Computed values

When a film with its surfaces parallel to the (001) planes of intermetallic Ru2Co3 (about 13 Å thick ({110} on the underlying cubic axes), with Ir for the outermost Ru) is calculated with PBEsol+SOC, the electronic density of states near the Fermi level (within about 0.2 eV) is 1.523 states/eV per atom, the maximum site-projected spin moment is 1.464 Bohr magnetons and the largest absolute orbital contribution to an atom's magnetic moment is 0.086 Bohr magnetons.
When intermetallic MoCo2Ni [I-4m2] is calculated with optB86b-vdW, the electronic density of states near the Fermi level (within about 0.2 eV) is 1.234 states/eV per atom, the mean Fermi velocity ⟨vF⟩ is 1.923 10⁵ m/s, the spin polarization P close to the Fermi level is -41.54 % and the maximum site-projected spin moment is 0.736 Bohr magnetons.
We ran DFT-r2SCAN on hexagonal rhodium monoboride(10-10) (8.7 Å film) and found that its electronic density of states near the Fermi level (within about 0.2 eV) is 0.215 states/eV per atom.
When intermetallic Mg5Zn4Al4(101) [I4/m] (3.8 Å film) is calculated with SOGGA (remark: doubtful), the electronic density of states near the Fermi level (within about 0.2 eV) is 0.532 states/eV per atom.
When Hf2TiSe4Te2 [C2/m] is calculated with rVV10, the electronic density of states near the Fermi level (within about 0.2 eV) is 0.297 states/eV per atom, the GH is 19.20 GPa, the E_VRH is 47.79 GPa and the Poisson's ratio (Voigt–Reuss–Hill average) is 0.244.
We ran WC on the (110) surface of WCr8 [I4/mmm] (12.1 Å film) and found that its electronic density of states near the Fermi level (within about 0.2 eV) is 0.937 states/eV per atom.
We ran r2SCAN+rVV10 on intermetallic Fe4Pt3Pd2(001) [C2/m] (7.7 Å film) and found that its electronic density of states near the Fermi level (within about 0.2 eV) is 0.603 states/eV per atom, its spin polarization P close to the Fermi level is -60.48 % and its maximum site-projected spin moment is 3.474 Bohr magnetons.
We ran DFT-r2SCAN on intermetallic Ir8Rh2Co(100) [C2/m] (13.2 Å film) and found that its electronic density of states near the Fermi level (within about 0.2 eV) is 1.115 states/eV per atom, its spin polarization P close to the Fermi level is -11.29 % and its maximum site-projected spin moment is 2.033 Bohr magnetons.
We ran DFT-r2SCAN on AuInSb (gold indium antimonide) [P3m1] and found that its electronic density of states near the Fermi level (within about 0.2 eV) is 0.514 states/eV per atom and its mean Fermi velocity ⟨vF⟩ is 10.05 10⁵ m/s.
When intermetallic Au2Sn3 [R-3c] is calculated with r2SCAN-L, the electronic density of states near the Fermi level (within about 0.2 eV) is 0.443 states/eV per atom.
When quaternary Heusler TiFeCoSn(110) (4.2 Å film) is calculated with DFT (LDA), the electronic density of states near the Fermi level (within about 0.2 eV) is 1.180 states/eV per atom, the spin polarization P close to the Fermi level is -42.51 % and the maximum site-projected spin moment is 0.833 Bohr magnetons.
We ran DFT-r2SCAN on intermetallic HfRhCoGa(110) [F-43m] (4.3 Å film) and found that its electronic density of states near the Fermi level (within about 0.2 eV) is 0.547 states/eV per atom, its spin polarization P close to the Fermi level is -31.84 % and its maximum site-projected spin moment is 1.030 Bohr magnetons.
When intermetallic Ca3Ni2Ga3(010) [C2/m] (6.1 Å film) is calculated with DFT-r2SCAN, the electronic density of states near the Fermi level (within about 0.2 eV) is 0.505 states/eV per atom.
We ran SG4 on a sheet of CoPtSe4 [C2/m] (2 layers) and found that its electronic density of states near the Fermi level (within about 0.2 eV) is 0.663 states/eV per atom.
When intermetallic Fe5Ni(010) [C2/m] (7.3 Å film) is calculated with DFT-HSE06 (remark: not the ground state; doubtful), the electronic density of states near the Fermi level (within about 0.2 eV) is 0.388 states/eV per atom.
We ran r2SCAN+D4 on intermetallic SrMgAg(100) [Pnma] (7.7 Å film) (remark: doubtful) and found that its electronic density of states near the Fermi level (within about 0.2 eV) is 0.604 states/eV per atom.